DFT results

Crystal  Case  Theory  Remark  Cu 2p3/2 XPS peak position on a Fermi-referenced binding-energy scale calibrated with one measured line [eV]  XPS chemical shift of Cu 2p3/2 from the substrate component [eV]  Cu 2p3/2 core-level shift excluding final-state screening, relative to the same line of the substrate [eV]  Core-hole screening contribution to the Cu 2p3/2 BE shift relative to the substrate signal [eV]
pristine copper (111) substrate  surface Cu atom (bonded to 9 Cu, and to Cl and P of the adsorbate; 0.2 Å above the adsorbate-free surface's top heavy atom) beside reacted PCl3 (split into P (on Cu) and 3 × Cl (on Cu)), adsorbate coverage of 1.14 per nm²  r2SCAN ΔSCF on r2SCAN+rVV10 geometries  its lab check passed, but had no case like this; other products may be lower  932.49  -0.31  -0.43  0.12